{"compound": "SnGe3S2Se2", "space_group": "R3m", "method": "DFT (PBEsol)", "lowest Γ-point phonon frequency excluding acoustic modes (imaginary reported as negative) [1/cm]": 51.25}
{"compound": "AlCuAu", "space_group": "P3m1", "method": "DFT (PBEsol)", "atomic volume [Å³/atom]": 14}
{"compound": "Al3In3NP5", "space_group": "P3m1", "system": "+1.5% [1-100] uniaxial strain", "method": "DFT (PBEsol)", "atomic volume [Å³/atom]": 21}
{"compound": "ErCsS2", "space_group": "R-3m", "method": "WC", "magnetization M [μB per atom]": 0.7}
{"compound": "AgPS", "space_group": "Pnma", "method": "HSE06 hybrid DFT", "computed lowest direct bandgap [eV]": 0.998}
{"compound": "Al2In2As3P", "space_group": "Pmm2", "method": "r2SCAN meta-GGA", "computed E_gap [eV]": 1.4}
{"compound": "La5Ag", "space_group": "P4/mmm", "system": "+3% biaxial strain in the (110) plane", "method": "vdW-DF-cx", "density of electronic states g(E) within roughly 0.2 eV on either side of the Fermi level [states/eV per atom]": 1.461, "ΔE vs. the undeformed cell [meV/atom]": 8.158, "average in-plane stress (tensile positive) [GPa]": 1.325}
{"compound": "AgCo2Zr2", "space_group": "Immm", "method": "PET-OMat-S (machine-learned potential)", "remark": "without LO-TO splitting", "ω_max(Γ) [1/cm]": 264}
{"compound": "Zn2RbCsP2", "space_group": "P-3m1", "method": "HSEsol", "computed E_gap [eV]": 1.2}
{"compound": "LaNi2Ge", "space_group": "R-3m", "method": "r2SCAN meta-GGA", "formation energy [eV atom⁻¹]": -0.6}
{"compound": "Li4Rb2KCsTe4", "space_group": "I4mm", "method": "ωB97X", "computed lowest direct bandgap [eV]": 7.128}
{"compound": "Ba2IrZnO6", "space_group": "Fm-3m", "system": "-2% biaxial strain in the (001) plane", "method": "DFT (PBEsol)", "remark": "not the ground state; without LO-TO splitting", "ω_max(Γ) [1/cm]": 754}
{"compound": "Na6OTe2", "space_group": "Fm-3m", "method": "DFT (PBEsol)", "Poisson's ratio (Hill)": 0.262, "longitudinal sound velocity vl (polycrystalline) [km/s]": 3.381, "polycrystalline shear wave velocity [km/s]": 1.919, "θD from the mean sound velocity [K]": 218.8}
{"compound": "Hf3C2F", "space_group": "P-3m1", "method": "HSE06 hybrid DFT", "density of electronic states g(E) within roughly 0.2 eV on either side of the Fermi level [states/eV per atom]": 0.236}
{"compound": "Pd9Fe2Hf", "space_group": "P-3m1", "method": "r2SCAN meta-GGA", "remark": "not the ground state", "mass density [g/cm³]": 11.58, "⟨dNN⟩ [Å]": 2.734, "lattice constant a [Å]": 5.529, "c lattice constant [Å]": 6.760, "average bond length from Fe to its 12 closest atoms [Å]": 2.757, "average bond length from Hf to its 12 closest atoms [Å]": 2.776}
{"compound": "ScAl2B2N5", "space_group": "Imm2", "system": "on the lattice of GaAl2B2N5", "method": "HSE06 hybrid DFT", "computed lowest direct bandgap [eV]": 3.314}